4H-SiC (space group P63mc), Re on Si's site, 4H polytype, charge -1, on the Si site with 4 C at 1.89 to 1.90 Å, atom: C with 3 Si at 1.86 Å and 1 Re at 2.03 Å, 2.0 Å from the defect; PBEsol ΔSCF on r²SCAN geometries (remark: such values missed their lab check); C 1s binding energy shift with respect to the corresponding site in the pristine bulk -0.57 eV; C 1s core-level shift with respect to the site-averaged pristine bulk value -0.55 eV
the reaction AlI3* → AlI2* + I* on Al/Ni-terminated NiAl(110) precovered with 7.5 Cl per nm², 0.94 nm² cell; harmonic transition-state theory on rev-vdW-DF2 (remark: this method missed its lab check on clean surfaces' barriers; it may split as it lands; the saddle has no imaginary mode on a rigid slab; may be too fast, as any rise to the separated fragments isn't counted); base-10 logarithm of the forward reaction rate constant in s⁻¹ at 200 °C 8.1; base-10 logarithm of the forward reaction rate constant in s⁻¹ at 300 °C 8.8; base-10 logarithm of the forward reaction rate constant in s⁻¹ at 400 °C 9.4
Si dangling bond with mixed Ge/O/Si backbonding near the interface of a HfO2/SiO2 stack on Si0.5Ge0.5(001) pseudomorphic to Si, 0.4 Å into the Si0.5Ge0.5 from interface 4, the lower (001) face of Si0.5Ge0.5 against SiO2, total charge 0, reaction: Si-H + H2O → Si-OH + H2; HSE06 (remark: one path at one site in one model; not checked against measurements); transition-state energy E_TS referenced to the isolated neutral passivated dangling bond and H2O(g) 1.23 eV
zinc-blende BN, interstitial nitrogen (N_i), q = +1, D2d; r²SCAN; bond length r(N–N) in the defect center 1.241 Å; total spin magnetic moment 2 μ_B
activated complex in the gas-phase protolytic reaction between WCl5 and H2O2 that yields W(OOH)Cl4 and HCl, along the doublet reaction coordinate; ωB97X-D3(BJ); W-Cl distance (breaking bond) 2.61 Å; Mayer bond order of the breaking W–Cl bond 0.50; H-O distance (breaking bond) 1.39 Å; Mayer bond order of the breaking H–O bond 0.24; d(W–O) of the forming bond 2.00 Å; Mayer bond order of the forming W-O bond 0.87
indium gallium oxide (amorphous, 1 In per 2 Ga), In atom (bonded to 5 O; 3.58 Å from the defect) at an O vacancy (charge 0; the missing O was bonded to 2 Ga; nearest metals Ga at 1.6 Å, Ga at 1.7 Å, Ga at 2.6 Å, In at 3.3 Å and In at 3.5 Å); HSE06 on r²SCAN geometries (remark: such values missed their lab check, which had only other elements; a learned potential made the glass); ¹¹⁵In quadrupolar coupling constant C_Q -210 MHz
zinc-blende InP (space group F-43m), Mg on In's site next to interstitial H, in its lowest form at each charge; r²SCAN; relaxation volume ΔV_rel of the 0 charge state 8.4 Å3; strain derivative of the formation energy in charge state 0 under tensile biaxial strain in the (001) plane -33 meV/%; strain derivative of the defect formation energy for uniaxial stress along [110] (tensile strain positive), charge state 0, minimum over defect orientations -18 meV/%; rate of change of the formation energy with uniaxial-stress tensile strain along [110], q = 0, highest value over orientations -15 meV/%
A-La2O3, vacancy-fluorine pair (VLa–FO), charge -3, spin 1/2, on the O site with 4 La at a mean 2.39 Å, about Cs symmetry, nucleus: La with 7 O at 2.33 to 2.70 Å, 3.87 Å from the atom with the most spin, mean of 2 alike; r²SCAN on HSE06 geometries (remark: hardly checked against measurements for such a metal; the orbital term is left out, and may be large; the isotropic part lacks core polarization); A_iso(¹³⁹La) 16.6 MHz; b(¹³⁹La) (A∥ = a_iso + 2b) -0.32 MHz
Ge(111):H (one H atop each top-layer Ge atom) at an added H coverage of 6.4 per nm², reaction H(g) → H(surface), 1.25 nm^2 surface supercell; rev-vdW-DF2//r²SCAN+rVV10 (remark: r2SCAN+rVV10 missed its lab check on metals; a rebuilt layer, which a real surface needn't reach); avg. reaction energy, zero to current coverage -2.19 eV
gallium zinc oxide (amorphous, 2 Ga per 1 Zn), O atom (of those within 4 Å) whose 1s level changes most at an O vacancy holding two H (charge 0); HSE06 on r²SCAN geometries (remark: such values missed their lab check; a learned potential made the glass); site-averaged magnitude of C_Q for ¹⁷O (8 sites) 4.06 MHz; ¹⁷O C_Q magnitude (min of 8 sites) 2.30 MHz; maximum absolute nuclear quadrupole coupling constant C_Q of oxygen-17 among 8 sites 6.43 MHz; ¹⁷O C_Q magnitude std. dev. (1σ, 8 sites) 1.61 MHz
AbC/AcB structure of antiparallel (AP) bilayer MgCl2, stacking written from the bottom layer up, anion sites capitalized; r²SCAN+rVV10; vdW gap d_vdW (atomic plane to atomic plane) 3.127 Å; interlayer shear mode frequency in the rigid-layer approximation 20.0 cm⁻¹; LB mode frequency (rigid-layer approximation) 42.1 cm⁻¹
InAl3P4 (space group P-43m), silver in an interstitial position (Ag_i), ordered alloy, under the most favorable growth conditions for the defect, Δμ_Ag = 0 eV relative to the elemental phase; r²SCAN with HSE06 band edges + a hydrogenic model with r²SCAN's band mass (remark: a lower state may be missing; not checked against measurements); defect formation energy at the valence band maximum (q = 0) 2.97 eV